Calculated properties

HfFe₆Si₆ (P6/mmm) by PET-OMat-S (machine-learned potential) (remark: not the ground state) -> bulk elastic modulus 179 GPa